trigonal Li4Te4Th [P-3m1]; Meep, on r²SCAN+D4 with the gap of HSE06; extinction ratio of the wire grid at 248 nm 24.2 dB; wire-grid polarizer transmittance at 248 nm 45 %
orthorhombic HRe3 [Immm]; Meep, on r²SCAN; extinction ratio of the wire grid at 248 nm 37.0 dB; wire-grid polarizer transmittance at 248 nm 48 %
monoclinic HPPtS [Pc]; Meep, on r²SCAN with the gap of HSE06; extinction ratio of the wire grid at 248 nm 43.5 dB; wire-grid polarizer transmittance at 248 nm 36 %
orthorhombic K2Te2Zn [Ibam]; Meep, on r²SCAN+rVV10 with the gap of HSE06; extinction ratio of the wire grid at 248 nm 41.0 dB; wire-grid polarizer transmittance at 248 nm 36 %
tetragonal GaKTe2 [I4/mcm]; Meep, on r²SCAN+rVV10 with the gap of HSE06; extinction ratio of the wire grid at 248 nm 38.9 dB; wire-grid polarizer transmittance at 248 nm 41 %
triclinic Hf8Li16Mo7O48W [P1]; Meep, on r²SCAN+U with the gap of HSE06; extinction ratio of the wire grid at 248 nm 8.3 dB; wire-grid polarizer transmittance at 248 nm 74 %
cubic HfO8Pd6 [Fm-3m]; Meep, on r²SCAN with the gap of HSE06; extinction ratio of the wire grid at 248 nm 24.8 dB; wire-grid polarizer transmittance at 248 nm 45 %
monoclinic HfN4TiZn2 [Cc], gap: HSE06, wavelength: 248, period: 100, width: 30, height: 150; Meep, on PBEsol with the gap of HSE06; extinction ratio of the wire grid at 248 nm 44.6 dB; wire-grid polarizer transmittance at 248 nm 37 %
WMoO6 [P-1]; Meep, on r²SCAN+U with the gap of HSE06; extinction ratio of the wire grid at 248 nm 52.3 dB; wire-grid polarizer transmittance at 248 nm 40 %
β-Bi2O3; Meep, on r²SCAN with the gap of HSE06; extinction ratio of the wire grid at 248 nm 33.8 dB; wire-grid polarizer transmittance at 248 nm 39 %
monoclinic Ag4Li2Te3 [P2/c]; Meep, on r²SCAN+D4 with the gap of HSE06; extinction ratio of the wire grid at 248 nm 39.6 dB; wire-grid polarizer transmittance at 248 nm 41 %
orthorhombic B3Re4Ta2 [Ima2]; Meep, on r²SCAN+rVV10; extinction ratio of the wire grid at 248 nm 36.0 dB; wire-grid polarizer transmittance at 248 nm 45 %
tetragonal BiOI [P4/nmm], gap: HSE06, wavelength: 248, period: 100, width: 30, height: 150; Meep, on r²SCAN with the gap of HSE06; extinction ratio of the wire grid at 248 nm 45.9 dB; wire-grid polarizer transmittance at 248 nm 32 %
Bi2O7Rh2 pyrochlore, gap: HSE06, wavelength: 248, period: 100, width: 30, height: 150; an index that was given by hand (remark: with an index that was given by hand); extinction ratio of the wire grid at 248 nm 65.6 dB; wire-grid polarizer transmittance at 248 nm 41 %; n (film, λ = 248 nm) 2.77; imaginary part of the film's refractive index at 248 nm 1.61
hexagonal MgN3Nb2 [P6_3/mcm], gap: HSE06, wavelength: 248, period: 100, width: 27, height: 150; Meep, on r²SCAN; extinction ratio of the wire grid at 248 nm 43.9 dB; wire-grid polarizer transmittance at 248 nm 50 %
orthorhombic Bi2O7Ti2 [Ima2]; Meep, on r²SCAN with the gap of HSE06; extinction ratio of the wire grid at 248 nm 38.4 dB; wire-grid polarizer transmittance at 248 nm 35 %
rhombohedral AsBr2N4Zr4 [R-3m], gap: HSE06, wavelength: 248, period: 100, width: 30, height: 150; Meep, on r²SCAN+rVV10; extinction ratio of the wire grid at 248 nm 44.8 dB; wire-grid polarizer transmittance at 248 nm 42 %
monoclinic PbS6TaTiTl [P2_1/m], gap: HSE06, wavelength: 248, period: 100, width: 30, height: 150; an index that was given by hand (remark: with an index that was given by hand); extinction ratio of the wire grid at 248 nm 62.0 dB; wire-grid polarizer transmittance at 248 nm 41 %; n (film, λ = 248 nm) 2.81; imaginary part of the film's refractive index at 248 nm 1.60
tetragonal Hg2Te3Zn [I-4m2], gap: own, wavelength: 248, period: 100, width: 30, height: 150; Meep, on r²SCAN with the gap of VASP's r²SCAN; extinction ratio of the wire grid at 248 nm 31.1 dB; wire-grid polarizer transmittance at 248 nm 44 %
hexagonal BaTiO3 [P63/mmc]; Meep, on r²SCAN with the gap of HSE06; extinction ratio of the wire grid at 248 nm 18.7 dB; wire-grid polarizer transmittance at 248 nm 54 %
orthorhombic Te5Ti [Cmcm]; Meep, on r²SCAN+D4; extinction ratio of the wire grid at 248 nm 17.6 dB; wire-grid polarizer transmittance at 248 nm 41 %
monoclinic Bi3O11Ti3 [P2/c]; Meep, on r²SCAN with the gap of HSE06; extinction ratio of the wire grid at 248 nm 37.2 dB; wire-grid polarizer transmittance at 248 nm 38 %
rhombohedral AgBiO6Ti2 [R3]; Meep, on r²SCAN with the gap of HSE06; extinction ratio of the wire grid at 248 nm 22.4 dB; wire-grid polarizer transmittance at 248 nm 46 %
trigonal Al2Cd2Te5 [P-3m1]; Meep, on r²SCAN+D4 with the gap of HSE06; extinction ratio of the wire grid at 248 nm 31.4 dB; wire-grid polarizer transmittance at 248 nm 46 %
monoclinic AgLaSe2 [P2_1/c], gap: G0W0, wavelength: 248, period: 100, width: 30, height: 150; Meep, on r²SCAN with the gap of G0W0 from r²SCAN; extinction ratio of the wire grid at 248 nm 43.6 dB; wire-grid polarizer transmittance at 248 nm 42 %
orthorhombic HgO6V2 [Pbcn]; Meep, on r²SCAN+U with the gap of HSE06; extinction ratio of the wire grid at 248 nm 41.8 dB; wire-grid polarizer transmittance at 248 nm 42 %
LaBiAl2S6 [Pmn21]; Meep, on r²SCAN with the gap of HSE06; extinction ratio of the wire grid at 248 nm 45.5 dB; wire-grid polarizer transmittance at 248 nm 39 %
tetragonal Ba4Nb4O24Pb3Ti4 [P-42m]; Meep, on r²SCAN; extinction ratio of the wire grid at 248 nm 42.7 dB; wire-grid polarizer transmittance at 248 nm 41 %
trigonal Cu2Li4Te3 [P-3m1]; Meep, on r²SCAN+D4 with the gap of HSE06; extinction ratio of the wire grid at 248 nm 39.4 dB; wire-grid polarizer transmittance at 248 nm 40 %
orthorhombic CaO6V2 [Pbcn]; Meep, on r²SCAN+U with the gap of HSE06; extinction ratio of the wire grid at 248 nm 44.2 dB; wire-grid polarizer transmittance at 248 nm 40 %
tetragonal BaOs2P2 [I4/mmm]; Meep, on r²SCAN; extinction ratio of the wire grid at 248 nm 29.1 dB; wire-grid polarizer transmittance at 248 nm 46 %
cubic Bi3O11Pt3 [Pn-3]; Meep, on r²SCAN; extinction ratio of the wire grid at 248 nm 44.5 dB; wire-grid polarizer transmittance at 248 nm 35 %